We ran PET-OMAD-S (machine-learned potential) on Al3N2P (P3m1) and found that its elastic constant C44 is 65.99 GPa, its Poisson's ratio (Hill average) is 0.280, its Vickers hardness (empirical estimate) is 10.56 GPa, its longitudinal speed of sound in a polycrystal is 8.844 km/s, its transverse speed of sound in a polycrystal is 4.891 km/s and its elastic Debye temperature is 685.8 K.